First-principles data

According to r²SCAN, Mn$_{5}$Si$_{2}$ (space group P4$_{1}$2$_{1}$2, no. 92) has an electronic DOS at the Fermi energy of 0.62 per eV per atom.
According to r²SCAN, Ti$_{4}$Ir$_{5}$Ga (space group P4/mmm, no. 123) has an electronic DOS at the Fermi energy of 0.72 per eV per atom.
At the r²SCAN level, LaNi4Sn2 (space group I4/mcm) shows an electronic DOS at the Fermi energy of 0.56 per eV per atom.
According to r²SCAN, LaIr$_{4}$Se$_{8}$ (space group R-3m, no. 166) has an electronic DOS at the Fermi energy of 0.53 per eV per atom.